Compound & Symmetry & System & Theory & Remark & Result \\
\hline
ScFe6Ge4 & R-3m & - & r2SCAN & not the ground state & E$_{form}$ -0.23 eV per atom \\
NbTaIn$_2$O$_8$ & P2 & - & TM & - & mean atomic volume 12.2 Å3/atom \\
AgFeKF$_6$ & C2 & - & PBEsol & doubtful & computed widest band gap in the vicinity of the Fermi level 0.434 eV \\
Co4Ni & C2/m & - & MACE-MPA-0 (machine-learned potential) & - & mean atomic volume 10.9 Å3/atom \\
Pb2Bi2S3Po2 & P-3m1 & neutral Pb-on-S antisite (next to 3 Bi and 3 Pb), 36-atom cell, from the pure elements & rVV10 & doubtful & formation energy E$_f$ 2.94 eV \\
PdPt$_2$Se$_6$ & P$\bar{3}$1m & freestanding sheet, 2-layer & r2SCAN+rVV10 & - & electron affinity 4.92 eV \\
BiCa$_2$As & P4/mmm & Pb-on-Bi substitution, 1 of 8 replaced & PET-OMat-S (machine-learned potential) & - & substitution energy 0.31 eV \\
InGa2Al3P6 & C2 & - & HSE06 & - & computed energy gap 2.29 eV \\